Computed values

Calculations on HgSeTeZn (R3m) with Stillinger-Weber (force field) yield a volume of 28.2 Å³/atom.
Calculations on Ti4CuTe8 (F-43m) with r2SCAN yield a volume of 27.2 Å³/atom.
With HSE06, we obtain for C10H10At2N2Pd (C2/m) (remark: doubtful: it includes the strain energy of another functional's geometry) a formation energy of -0.12 eV/atom.
Calculations on the Al-Ga-Sn-Bi compound AlGaSnBi2 (P4_2/mmc) with PBEsol yield a density of 8.265 g/cm³, a mean distance to the nearest neighbour of 2.995 Å, a lattice constant a of 3.811 Å and a lattice constant c of 17.52 Å.
Calculations on SnS2 (tin sulfide) (P2_1/c) with HSE06+D3 yield a mean electron effective mass of 0.35 m_e.
With BEEF-vdW, we obtain for Ta3CrW2C3 (tantalum chromium tungsten carbide) (P3m1) (fixed Ta3NbW2C3 cell) a computed band gap of 0.00 eV.
With r2SCAN+rVV10, we obtain for Li2RuBr6 (lithium ruthenium bromide) (R-3) a formation energy of -1.18 eV/atom.
With GW (G0W0 from HSE06), we obtain for ilmenite-type CdO3Sn (+1.2% [1-100] uniaxial strain) a computed band gap of 3.05 eV. In the lab, unstrained CdO3Sn (ilmenite, R-3) shows a band gap of 3.07 eV.